Simulation summary

[r2SCAN+rVV10] otherwise H-terminated Si(110), reaction AsH2* + H* → AsH* + H2(g) (elimination from an adsorbed fragment; the group's H leaves with the other site's H) at two bonded surface atoms (Si-AsH2 and Si-H), 1.25 nm² cell (remark: its k-points omit Γ, so the gap may be too wide): highest occupied level of the slab (before the step, relative to vacuum) = -5.29 eV, lowest unoccupied level of the slab (before the step, relative to vacuum) = -3.23 eV